## InGa3Al2P6 (space group Pm, No. 6), uniaxial strain ∥ [010]: +1%
DFT (r2SCAN) results
electron effective mass m*: 0.35 mₑ

## PbCd3S4 (space group R3m, No. 160)
DFT (r2SCAN) results
electron effective mass m*: 0.29 mₑ

## MgO (space group Fm-3m, No. 225)
revPBE+D3(BJ) results
electron effective mass m*: 0.36 mₑ

## LiAgCl2 (space group R-3m, No. 166), uniaxial strain ∥ [0001]: -1%
DFT (PBE) results
electron effective mass m*: 0.39 mₑ